crystal	space group	case	method	remark	result	expt.
TaW6Mo	R-3m	+2.25% shear strain between [0001] and [1-100]	r²SCAN	-	density of states within about 0.2 eV of the Fermi level 0.350 states/eV per atom; energy relative to the unstrained cell 4.115 meV/atom; shear stress 3.599 GPa	-
LiC	P-6m2, hexagonal	-	GGA-PBEsol	-	density 2.047 g/cm³; lattice constant a 2.284 Å	LiC (orthorhombic, Immm): density 1.3 g/cm³
SnSi₅	Imm2, orthorhombic	(001) biaxial strain, ε = -2%	GGA-PBEsol	-	lattice constant a 3.885 Å; lattice constant b 11.65 Å; lattice constant c 5.718 Å; density 3.324 g/cm³; mean distance to the nearest neighbour 2.368 Å; shortest distance from Sn to its first shell of neighbours 2.536 Å	-
AlBNSb	P3m1	on the lattice of AlBNAs	LDA	doubtful	mean Fermi velocity 8.932 10⁵ m/s	-